First-principles data

compound	system	theory	remark	log10 of the reaction rate per free site (s⁻¹) from the gas phase at 1 Torr and 100 °C	log10 of the reaction rate per free site (s⁻¹) from the gas phase at 1 Torr and 200 °C	log10 of the reaction rate per free site (s⁻¹) from the gas phase at 1 Torr and 300 °C	log10 of the reaction rate per free site (s⁻¹) from the gas phase at 1 Torr and 400 °C
(101) surface of α-cristobalite SiO2 with 4.9 Q³ silanols per nm²	reaction O-GaEt2* + H2 → O-GaHEt* + C2H6 (co-reactant's ligand exchange; following O-H* + GaEt3 → O-GaEt2* + C2H6; the grafted Ga is bonded to one O and one OH of the surface), slab area 1.63 nm² per cell	transition-state theory on HSE06-D3(BJ)//r²SCAN+rVV10 with a CCSD(T) cluster correction	r2SCAN+rVV10 missed its lab check on barriers	-22.3	-16.6	-12.9	-10.3